First-principles data

Task: estimate the HSE06 on r2SCAN geometries result for Fe interstitial at the perfect 60° dislocation in cubic Si [Fd-3m, no. 227] (Burgers vector 1/2⟨110⟩, line along ⟨110⟩, glide plane (111), core structure: glide set, with a 5/7 ring and its core atoms paired along the line, one defect per 15.4 Å of line) (remark: the same calculation in r2SCAN missed its lab check).
Answer: binding energy to the dislocation (positive if they attract, Fermi level 0.23 eV above the valence band) 0.18 eV and binding energy to the dislocation (positive if they attract, Fermi level 0.73 eV above the valence band) 0.26 eV